| crystal | symmetry | system | theory | computed band gap [eV] |
|---|---|---|---|---|
| W$_{2}$Ru$_{4}$IrPt | C2 | ordered C2 structure | DFT-PBEsol | 0.00 |
| Zr$_{2}$TiSe$_{3}$Te$_{3}$ | P3m1 | - | HSE03 | 0.00 |